monoclinic Cd$_4$K$_2$Cs$_2$As$_3$P [Cm, monoclinic]
functional: r2SCAN meta-GGA
mean distance from P to its 3 nearest neighbours: 2.571 Å
mean distance from As to its 3 nearest neighbours: 2.625 Å

monoclinic P$_2$S$_3$ [P2$_1$/c, monoclinic]
functional: r2SCAN+D3(BJ)
mean distance from P to its 3 nearest neighbours: 2.136 Å